DFT results

| formula | symmetry | functional | heat of formation [eV per atom] |
|---|---|---|---|
| ZnPbSe2 | P4mm | r²SCAN | -0.4 |
| ThAu2Al2 | P4/nmm | TPSS | -0.7 |
| FeCo3B4 | Pm | PET-OMat-S (machine-learned potential) | -0.4 |
| In2GeHfO7 | Cm | GGA-PBEsol | -2.2 |
| Al3BSb2As2 | Pmm2 | LDA | 0.0 |
| GaAlPSb | P3m1 | MACE-MPA-0 (machine-learned potential) | -0.2 |
| TiMoCo4 | Pmma | GGA-PBEsol | -0.2 |
| ZnIrP2 | R3m | PET-OMat-S (machine-learned potential) | -0.2 |
| VTaO4 | Cmc21 | GGA-PBEsol | -2.5 |
| spinel cadmium chromium sulfide | - | SevenNet-l3i5 (machine-learned potential) | -0.7 |
| Ge2ZrTiO6 | P4mm | SevenNet-0 (machine-learned potential) | -2.2 |
| BaPbHf2O6 | P4/mmm | r²SCAN | -3.2 |